crystal, symmetry, method, result
PtGeSe, Pca2_1, r2SCAN meta-GGA, mean Bader basin volume (Pt) 20.3 Å³; mean Bader basin volume (Ge) 14.7 Å³; mean Bader basin volume (Se) 20.7 Å³
CaCrMnC2, I-4m2, r2SCAN meta-GGA, mean spins with what they induce (Cr) 1.46 μB; mean spins with what they induce (Mn) 2.33 μB